Calculated properties

With DD-RSH-CAM, we obtain for substitutional La on the Zr site (4-fold site) in Zr3GeO8 in I-42m (on 1 of 6 sublattice sites) a calculated maximum bandgap in the neighbourhood of the Fermi energy of 5.172 eV, a calculated occupied-unoccupied gap of 0.000 eV, a net spin magnetisation per cell of 1 μ_B and a highest spin moment of any atom of 0.198 μ_B.
With HSE06, we obtain for Sn2Pb6Se2AsTe5 in R3m (pair arrangement: intermediate) a calculated maximum bandgap in the neighbourhood of the Fermi energy of 0.535 eV and a calculated occupied-unoccupied gap of 0.000 eV.
Calculations on scheelite-type BaMoO4 in I41/a with MGGAC yield a calculated maximum bandgap in the neighbourhood of the Fermi energy of 4.842 eV and a calculated occupied-unoccupied gap of 4.842 eV. In the lab, BaMoO4 (I41/a) shows an optical gap of 4.47 eV (scheelite, powder, ball-milled 30 min at 850 rpm, crystallite size 27 nm, UV-Vis absorption).
Calculations on a neutral vacancy on the B sublattice (next to 2 As and 2 P) in B4P2AsSb in Pmm2 (32-atom supercell) with HSE06 (remark: doubtful) yield a calculated maximum bandgap in the neighbourhood of the Fermi energy of 0.761 eV, a net spin magnetisation per cell of 0.250 μ_B and a highest spin moment of any atom of 0.046 μ_B.